{"formula": "ordered WGe₀.₈Si₁.₂", "sg": "P1, triclinic", "case": "point defect As_{Ge} (site 4 of 4), substituted fraction x = 1/8", "xc": "GGA-PBEsol", "density of states within about 0.4 eV of the Fermi level [states/eV per atom]": 0.203}
{"formula": "ScIn3O6", "sg": "R3", "xc": "GGA-PBE", "bulk modulus [GPa]": 156}